Computed values

Formula  Case  Theory  Remark  Result
amorphous Ga-Zn-O with Ga:Zn = 1:5  nearest metal to an H on metal at interstitial H (charge -1)  HSE06 ΔSCF on r2SCAN geometries  not checked against measurements; a learned potential made the glass; some sites include a lasting rearrangement of the glass; most sites probably have a lower form  scatter (1σ) of the core-level Zn 2p binding-energy shift (over 26 sites where that is Zn) 0.26 eV
amorphous In-Ga-Zn oxide (In:Ga:Zn = 4:2:3)  nearest metal to an H on metal at interstitial H (charge -1)  r2SCAN ΔSCF  not checked against measurements; a learned potential made the glass; some sites include a lasting rearrangement of the glass; most sites probably have a lower form  scatter (1σ) of the core-level Zn 2p binding-energy shift (over 8 sites where that is Zn) 0.17 eV